Simulation summary

near-interface C_O in an a-SiO2/a-InGaZnO4 stack (z = 2.2 Å into amorphous InGaZnO4, with z = 0 at interface 2) was studied in DFT-r2SCAN (remark: one site in one model; one charge is only metastable; includes a wider rearrangement of the stack; an unsure charge correction; the same calculation in HSE06 missed its lab check), where its transition level above valence band of amorphous InGaZnO4 (+4/+3) equals 2.96 eV. Within DFT-r2SCAN, carbon on the oxygen site with added hydrogen near the interface of a-Al2O3 on a-InGaZnO4 (z = 6.3 Å into amorphous InGaZnO4, with z = 0 at interface 2) (remark: one site in one model; one charge is only metastable; the passivant doesn't stay bonded at the defect; includes a wider rearrangement of the stack; an unsure charge correction; the same calculation in HSE06 missed its lab check) is found to have a transition level above valence band of amorphous InGaZnO4 (+5/+4) of 4.69 eV.